First-principles data

At the PBE+D3(BJ) level, monoclinic Pt4SSe4Te3 in No. 8 (+3.6% biaxial strain in the (001) plane) shows a density of states within about 0.4 eV of the Fermi energy of 0.323 states/eV per atom, an energy difference ΔE with respect to the unstrained lattice of 21.42 meV/atom and an average in-plane stress (σ_xx + σ_yy)/2 (tensile > 0) of 4.175 GPa.